First-principles data

In2Al2PSb3 (space group R3m, No. 160), in the In2Ga2PSb3 lattice by MACE-MPA-0 (machine-learned potential) (remark: without LO-TO splitting) → top zone-centre optical mode 384 cm-1
Cs2KZrOBr5 (space group I4mm, No. 107) by r2SCAN+rVV10 → formation enthalpy -2.3 eV per atom
CaNbSbO6 (space group Cm, No. 8) by WC → calculated band gap 2.9 eV
Na3LiH4Se4 (space group P1, No. 1) by PET-MAD-S 1.6+D3(BJ) (machine-learned potential) (remark: doubtful) → Debye temperature from elastic constants 141.2 K